Computed values

With HSE06 on r²SCAN geometries, we obtain for an O vacancy (charge +1; the missing O was bonded to 1 In, 2 Ga and 1 Zn; nearest metals Ga at 1.7 Å, Zn at 2.2 Å, In at 2.6 Å, Ga at 2.8 Å and Ga at 3.1 Å) in a-In–Ga–Zn–O with cation ratio In:Ga:Zn = 1:3:6 (remark: not checked against measurements; a learned potential made the glass; this form is never the stable one in HSE06) a square root of the second central moment of the full EPR spectrum due to In, Ga and H hyperfine interactions of 94.2 mT, a standard deviation of the full EPR spectrum due to In, Ga and H hyperfine splittings excluding the largest-contributing nucleus of 6.4 mT and a PR_spin (fraction of cell, ≈150 atoms) of 0.036.

With r²SCAN+rVV10, we obtain for a polar o-phase (Pca21) ZrO₂ (001) film with 6 layers of metal ions and vacuum on both sides (polar axis c, at -3% biaxial strain, bare, faces named by its polarization as cut) (remark: not checked against measurements; the film left that phase as it relaxed, and what it became depends on the search) a mean bond distance from O to its 2 nearest-neighbor cations at the surface the polarization points away from of 2.02 Å, a mean Bader charge on O atoms coordinated to 2 cations on the negatively poled surface of -1.26 e, a mean bond distance from O to its 4 nearest-neighbor cations at the surface the polarization points away from of 2.24 Å and a mean Bader charge on O atoms coordinated to 4 cations on the negatively poled surface of -1.33 e.

Calculations on the F-H pair (F(N)–Hᵢ) in wurtzite GaN (P6₃mc) (in its lowest form at each charge) with HSE06 (remark: the pair may not be bound; not checked against measurements) yield a charge-state transition level (3+/+) referenced to the VBM of 1.19 eV, a pressure coefficient of the (+3/+1) charge transition level with respect to the valence band edge of -13 meV/GPa and a d[E_C − ε(+3/+1)]/dP of 51 meV/GPa.

With rev-vdW-DF2, we obtain for CH₃C(CH₂)OH(ads) on Rh(211) (remark: this method missed its lab check on binding energies) an adsorption Gibbs free energy ΔG_ads(T, p) at T = 200 °C and p = 10 Pa, harmonic approximation of -0.47 eV, an adsorption Gibbs free energy ΔG_ads(T, p) at T = 300 °C and p = 10 Pa, harmonic approximation of -0.21 eV and an adsorption Gibbs free energy ΔG_ads(T, p) at T = 400 °C and p = 10 Pa, harmonic approximation of 0.06 eV.